{"formula": "ordered Sc2Te0.5S2.5", "sg": "No. 12", "case": "temperature: 300", "xc": "HSE06", "lattice thermal conductivity in its best direction at 300 K by the Boltzmann equation in HSE06 [W/(m K)]": 6.89, "mean lattice thermal conductivity with one isotope of each element at 300 K by the Boltzmann equation in HSE06 [W/(m K)]": 4.28, "share of the heat-carrying phonons' scattering that is by four-phonon collisions at 300 K by the Boltzmann equation in HSE06 [%]": 7.1, "free path beyond which half of the heat is carried at 300 K by the Boltzmann equation in HSE06 [nm]": 25.3, "lattice thermal conductivity along a at 300 K by the Boltzmann equation in HSE06 [W/(m K)]": 3.51, "lattice thermal conductivity along b at 300 K by the Boltzmann equation in HSE06 [W/(m K)]": 6.89}